Simulation summary

r2SCAN gives the Hᵢ defect in cubic platinum dialuminide (PtAl₂) (Fm3̄m) (energetically preferred site, H with 1 neighboring Pt) a q_Bader(H) of -0.28 e and a volume of the H atom's Bader basin of 5.2 Å3.